First-principles data

[DFT (PBEsol)] Cr1 H1 O2 [Pm]: shortest bond length from Cr to its first coordination sphere = 1.975 Å, maximum first-shell bond length around chromium = 1.982 Å
[DFT (PBEsol)] CrTiCN [Cm]: shortest bond length from Cr to its first coordination sphere = 2.022 Å, maximum first-shell bond length around chromium = 2.101 Å
[DFT (PBEsol)] Ag1 Cr1 O2 [C2/m]: shortest bond length from Cr to its first coordination sphere = 1.972 Å, maximum first-shell bond length around chromium = 1.973 Å
[DFT (PBE)] KFeCr2O8 [C2/m]: shortest bond length from Cr to its first coordination sphere = 1.618 Å, maximum first-shell bond length around chromium = 1.683 Å